DFT results

| Compound | Space group | Method | Result |
|---|---|---|---|
| MgHfSn2 | R-3m | r2SCAN | Hf 5d PDOS at EF (states/eV/Hf atom) 0.69; Sn 5s PDOS at EF (states/eV/Sn atom) 0.030; Sn 5p PDOS at EF (states/eV/Sn atom) 0.24 |
| As2Cd4PRb | R-3m | r2SCAN+rVV10 | Cd 4d PDOS at EF (states/eV/Cd atom) 0.002; As 4s PDOS at EF (states/eV/As atom) 0.00; As 4p PDOS at EF (states/eV/As atom) 0.072; P 3p PDOS at EF (states/eV/P atom) 0.019 |